With r2SCAN shifted to the HSE06 gap, we obtain for Li₅TaO₅ in C2/c a refractive index nb at 589 nm of 1.77, a refractive index at 589 nm in a direction 3° from the a axis of 1.79 and a RI at 589 nm (close to the ab-plane normal) of 1.80.
Calculations on Sm₃AgSiS₇ in P6₃ with r2SCAN shifted to the HSE06 gap yield an ordinary index no at 589 nm (E ⊥ c) of 2.74 and a refractive index n in the crystallographic c direction at λ = 589 nm of 2.69.
With r2SCAN+rVV10 shifted to the HSE06 gap, we obtain for CsCuZnS₂ in Cmme a refractive index along the a axis at 589 nm of 2.30, a refractive index nb at 589 nm of 2.17 and a refractive index n in the crystallographic c direction at λ = 589 nm of 2.28.
Calculations on InCrO₃ in Pnma with r2SCAN+U shifted to the HSE06 gap yield a refractive index along the a axis at 589 nm of 2.25, a refractive index nb at 589 nm of 2.23 and a refractive index n in the crystallographic c direction at λ = 589 nm of 2.24.
With r2SCAN+rVV10 shifted to the HSE06 gap, we obtain for K₂YAcSe₄ in P2/m a refractive index along c* at a wavelength of 589 nm of 2.25, a refractive index nb at 589 nm of 2.39 and a refractive index along the a axis at 589 nm of 2.41.
With r2SCAN shifted to the HSE06 gap + SOC, we obtain for BiZrNbO₆ in P3̄1c an ordinary index no at 589 nm (E ⊥ c) of 2.47 and a refractive index n in the crystallographic c direction at λ = 589 nm of 2.41.
With r2SCAN+U shifted to the HSE06 gap, we obtain for AcAl₂CrO₆ in C2/c a refractive index at 589 nm in a direction 7° from the a axis of 1.85, a refractive index nb at 589 nm of 1.88 and a RI at 589 nm (close to the ab-plane normal) of 1.88.
With r2SCAN+rVV10 shifted to the HSE06 gap, we obtain for Rb₂NpBr₄Cl₂ in C2/m a RI at 589 nm (38° from the c axis) of 1.80, a refractive index at 589 nm in a direction 32° from the a axis of 1.83 and a refractive index nb at 589 nm of 1.86.
Calculations on K2PuF7 in C2/c with r2SCAN shifted to the HSE06 gap yield a RI at 589 nm (12° from the c axis) of 1.64, a refractive index nb at 589 nm of 1.70 and a refractive index at 589 nm in a direction 48° from the a axis of 1.74.
Calculations on Rb3Cd2Cl2F5 in I4/mmm with r2SCAN shifted to the HSE06 gap yield an ordinary index no at 589 nm (E ⊥ c) of 1.57 and a refractive index n in the crystallographic c direction at λ = 589 nm of 1.61.
With r2SCAN shifted to the HSE06 gap, we obtain for SnRuIrO₆ in P4₂nm an ordinary index no at 589 nm (E ⊥ c) of 3.16 and a refractive index n in the crystallographic c direction at λ = 589 nm of 2.82.
With r2SCAN shifted to the HSE06 gap, we obtain for CaBi2O4 in Fdd2 a refractive index along the a axis at 589 nm of 2.64, a refractive index nb at 589 nm of 2.66 and a refractive index n in the crystallographic c direction at λ = 589 nm of 2.45.
With r2SCAN+rVV10 shifted to the HSE06 gap, we obtain for GeP2S6 in R3 an ordinary index no at 589 nm (E ⊥ c) of 3.14 and a refractive index n in the crystallographic c direction at λ = 589 nm of 2.71.
Calculations on Fe₃Cr₂Ti(PO₄)₆ in P1 with r2SCAN+U shifted to the HSE06 gap yield a refractive index at 589 nm in a direction 52° from the a axis of 1.75, a refractive index n at 49° from [010] (λ = 589 nm) of 1.86 and a RI at 589 nm (24° from the c axis) of 1.96.
Calculations on CoMn(PO₄)₂ in P2₁/m with r2SCAN+U shifted to the HSE06 gap yield a refractive index at 589 nm in a direction 33° from the a axis of 2.10, a RI at 589 nm (34° from the c axis) of 2.16 and a refractive index nb at 589 nm of 2.33.
With r2SCAN shifted to the HSE06 gap, we obtain for MnAl₂Se₃S in P1 a RI at 589 nm (13° from the c axis) of 2.34, a refractive index at 589 nm in a direction 41° from the a axis of 2.36 and a refractive index n at 30° from [010] (λ = 589 nm) of 2.37.